Calculated properties

Task: estimate the r2SCAN+rVV10 result for CaICl (C2/m).
Answer: incompressibility 15 GPa

Task: estimate the r2SCAN result for Hf3TiAs2P2 (P3m1).
Answer: incompressibility 141 GPa

Task: estimate the r2SCAN result for orthorhombic La-Ag-Sn compound La₂Ag₂Sn (Immm).
Answer: incompressibility 65 GPa

Q: What does r2SCAN give for tetragonal Sr-Mg-Al compound SrMg₂Al₂ (I4/mmm)?
A: The incompressibility is 42 GPa.

Q: What does r2SCAN give for orthorhombic potassium lithium lead oxide (K₂Li₁₄Pb₃O₁₄) (Immm)?
A: The incompressibility is 79 GPa.

Task: estimate the r2SCAN result for cubic Mg-Pd-Pt-Al compound MgPdPtAl (F4̄3m).
Answer: incompressibility 153 GPa

Q: What does r2SCAN give for YMgIr (Pnma)?
A: The incompressibility is 100 GPa.

Q: What does r2SCAN give for cubic scandium zirconium nitride (ScZr₃N) (Pm3̄m)?
A: The incompressibility is 128 GPa.

Task: estimate the r2SCAN result for tetragonal Li₂CaSiS₄ (I4̄2m).
Answer: incompressibility 48 GPa

Q: What does r2SCAN give for Zr4CN (I41md)?
A: The incompressibility is 171 GPa.

Q: What does r2SCAN give for orthorhombic Y₂B₃C₂ (Cmmm)?
A: The incompressibility is 155 GPa.

Q: What does r2SCAN+rVV10 give for triclinic C₁₀H₁₄CdN₈O₂ (P1̄)?
A: The incompressibility is 14 GPa.

Q: What does r2SCAN give for tetragonal ordered Sr₂CuW₀.₅Mo₀.₅O₆ (P4/m)?
A: The incompressibility is 141 GPa.

Q: What does r2SCAN give for monoclinic niobium vanadium cobalt germanide (NbVCo₂Ge₂) (Pm)?
A: The incompressibility is 193 GPa.

Q: What does r2SCAN give for monoclinic bismuth tin oxide (Bi₂Sn₂O₇) (Cc)?
A: The incompressibility is 117 GPa.

Q: What does r2SCAN+U give for Ni2FeSbO6 (R3)?
A: The incompressibility is 199 GPa.